Calculated properties

compound & symmetry & case & theory & formation energy [eV] \\
\hline
tetragonal La8 Sb5 Si1 & #82 & neutral V$_{\mathrm{La}}$ (3-fold site), 28-atom cell, from the pure elements & r²SCAN & 1.9 \\